Calculated properties

crystal  symmetry  case  method  remark  result
NbCoNiAl  F$\bar{4}$3m, No. 216  under biaxial strain of -1.5% in the (001) plane  LDA  doubtful  energy relative to the unstrained cell 2.389 meV/atom; mean in-plane stress, positive in tension -1.799 GPa
Fe6SnSi  P4/mmm  +2.4% uniaxial strain along [110]  MACE-MPA-0 (machine-learned potential)  -  energy relative to the unstrained cell 1.967 meV/atom; uniaxial stress, positive in tension 2.047 GPa
Ba$_{6}$Bi$_{3}$N$_{2}$  I4/mmm, No. 139  -2% [110] uniaxial strain  PET-MAD-S 1.6 (machine-learned potential)  -  energy relative to the unstrained cell 2.445 meV/atom; uniaxial stress, positive in tension -1.051 GPa
TaAu5  P4/mmm  -0.75% uniaxial strain along [100]  EAM (force field)  -  energy relative to the unstrained cell 0.360 meV/atom; uniaxial stress, positive in tension -0.907 GPa
ordered WS$_{0.5}$SeTe$_{0.5}$  P3m1, No. 156  (0001) biaxial strain, ε$_{∥}$ = +1.6%, ε$_{⊥}$ = 0  SevenNet-0+D3(BJ) (machine-learned potential)  -  energy relative to the unstrained cell 6.947 meV/atom; mean in-plane stress, positive in tension 3.268 GPa
ZrSeS  P-4m2  +1% uniaxial strain along [100]  PBEsol  -  energy relative to the unstrained cell 0.477 meV/atom; uniaxial stress, positive in tension 0.641 GPa
Zr3TiNb2Ge4  Amm2  +4.5% shear strain between [001] and [010]  PET-OMat-S (machine-learned potential)  -  energy relative to the unstrained cell 8.383 meV/atom; shear stress 3.588 GPa
Sr$_{2}$Cu$_{3}$O$_{5}$  Immm, No. 71  +2.25% shear deformation between [010] and [001]  PET-OMat-S (machine-learned potential)  -  energy relative to the unstrained cell 1.564 meV/atom; shear stress 1.723 GPa
HfSnPt$_{2}$S$_{8}$  P2/m, No. 10  under biaxial strain of -1% in the (001) plane  r2SCAN+rVV10  -  energy relative to the unstrained cell 2.534 meV/atom; mean in-plane stress, positive in tension -1.974 GPa
Ca$_{2}$TeF$_{2}$  P$\bar{3}$m1, No. 164  (11$\bar{2}$0) biaxial strain, ε$_{∥}$ = -1.5%, ε$_{⊥}$ = 0  r²SCAN  -  energy relative to the unstrained cell 4.163 meV/atom; mean in-plane stress, positive in tension -2.210 GPa
Sr$_{2}$Zn$_{3}$Al$_{5}$  P$\bar{4}$m2, No. 115  under biaxial strain of -3% in the (110) plane  r²SCAN  -  energy relative to the unstrained cell 14.68 meV/atom; mean in-plane stress, positive in tension -3.856 GPa
Ag$_{2}$Mo$_{2}$O$_{7}$  P$\bar{1}$, No. 2  under biaxial strain of +2% in the (100) plane  r2SCAN+rVV10  -  energy relative to the unstrained cell 2.622 meV/atom; mean in-plane stress, positive in tension 1.550 GPa
TiAu4  I4/m  +1% biaxial strain in the (001) plane  PBEsol  -  energy relative to the unstrained cell 1.033 meV/atom; mean in-plane stress, positive in tension 1.120 GPa
Ni$_{3}$C  P6$_{3}$22, No. 182  under biaxial strain of +2.25% in the (10$\bar{1}$0) plane  PET-MAD-S 1.6 (machine-learned potential)  -  energy relative to the unstrained cell 8.288 meV/atom; mean in-plane stress, positive in tension 6.212 GPa
HfZrMo4O16  Pm  -0.8% biaxial strain in the (001) plane  r²SCAN  -  energy relative to the unstrained cell 1.076 meV/atom; mean in-plane stress, positive in tension -1.014 GPa
bcc Fe  Im$\bar{3}$m, No. 229  -0.8% [111] uniaxial strain  EAM (force field)  -  energy relative to the unstrained cell 0.667 meV/atom; uniaxial stress, positive in tension -2.292 GPa